When a surface Ta atom (bonded to 5 N, and to C of the adsorbate; 0.6 Å below the adsorbate-free surface's top heavy atom; one of 2 alike) beside intact adsorbed hexafluoroacetylacetone (enol) on distorted cubic TaN(100) without adsorbates (adsorbate coverage of 0.65 per nm²) is calculated with r²SCAN on r²SCAN+rVV10 geometries (remark: the thin slab distorts; the surface is metastable, as it has a lower form), the ground-state partial charge on Ta from Bader analysis is 1.91 e, the final-state partial charge on Ta from Bader analysis, including the charge of the core hole is 1.40 e and the initial-state Ta 4f7/2 CLS range over like atoms (max − min) is 0.09 eV.